Computed values

PET-MAD-S 1.6+D3(BJ) (machine-learned potential) predicts that Hg2CdS3(0 1 0) [Cc] (6.2 Å thick film) has a γ_surf of 0.5 J m⁻².
HSE06 predicts that NiCoGe(1 0 0) [Pmc2_1] (9.4 Å thick film) has an electronic density of states near the Fermi level (within about 0.2 eV) of 0.182 states/eV per atom, a spin polarization near EF of 17.88 % and a max. atomic spin moment ms of 1.919 μ_B.